Formula & System & Method & Remark & Eckart tunneling factor at the highest transition state (100 °C) & Eckart tunneling factor at the highest transition state (200 °C) & Eckart tunneling factor at the highest transition state (300 °C) & Eckart tunneling factor at the highest transition state (400 °C) \\
\hline
gas-phase reaction of Al(N(CH$_3$)$_2$)3 with N$_2$H$_4$ to form Al(N(CH$_3$)$_2$)2(NH$_2$NH) and HN(CH$_3$)$_2$ & - & ωB97M-V//ωB97X-D3(BJ) & - & 1 & 1 & 1 & 1 \\
Ti(CH$_3$)Cl$_3$ + SiH$_2$I$_2$ → TiCl$_3$I + SiH$_2$ICH$_3$ (gas-phase ligand exchange) & - & ωB97M-V//ωB97X-D3(BJ) & - & 1 & 1 & 1 & 1 \\
gas-phase protolysis SiH(N(CH3)2)3 + HBr → SiHBr(N(CH3)2)2 + HN(CH3)2 & - & ωB97M-V//ωB97X-D3(BJ) & - & 1 & 1 & 1 & 1 \\
the gas-phase silylation Pt(CH3)2(cod) + SiHCl3 → Pt(SiCl3)(CH3)(cod) + CH4 & cod: 1,5-cyclooctadiene & ωB97M-V//ωB97X-D3(BJ) & - & 1 & 1 & 1 & 1 \\
gas-phase oxidative addition Rh(C2H4)(acac) + N2H4 → Rh(C2H4)(acac)(NH2)2 & acac: acetylacetonate & ωB97M-V//ωB97X-D3(BJ) & spin-contaminated & 3.2 & 2 & 1.6 & 1.4 \\
gas-phase abstraction pathway from HfI$_4$ + GeH$_3$ to HfI$_3$ + GeH$_3$I & - & ωB97M-V//ωB97X-D3(BJ) & - & 1 & 1 & 1 & 1 \\
gas-phase reaction GeH$_3$NH$_2$ + NH$_3$ → GeH$_2$(NH$_2$)$_2$ + H$_2$ & - & ωB97M-V//ωB97X-D3(BJ) & - & 4.1 & 2.2 & 1.7 & 1.4 \\
gas-phase reaction SiH$_2$ClF + HF → SiH$_2$F$_2$ + HCl & - & ωB97M-V//ωB97X-D3(BJ) & - & 1 & 1 & 1 & 1 \\
the gas-phase protolysis SiBrI3 + HI → SiI4 + HBr & - & ωB97M-V//ωB97X-D3(BJ) & - & 1.1 & 1.1 & 1.1 & 1 \\
the gas-phase protolysis Pt(MeCp)(CH3)3 + CH3C(O)OH → Pt(CH3C(O)O)(MeCp)(CH3)2 + CH4 & - & ωB97M-V//ωB97X-D3(BJ) & - & 4.3 & 2.3 & 1.7 & 1.5 \\
gas-phase reaction Al(CH$_3$)(NH$_2$)$_2$ + NH$_3$ → Al(NH$_2$)$_3$ + CH$_4$ & - & ωB97M-V//ωB97X-D3(BJ) & - & 5.2 & 2.6 & 1.9 & 1.6 \\
oxidative addition reaction Pt(PF$_3$)$_3$ + HI → PtHI(PF$_3$)$_3$ in the gas phase & - & ωB97M-V//ωB97X-D3(BJ) & - & 1 & 1 & 1 & 1 \\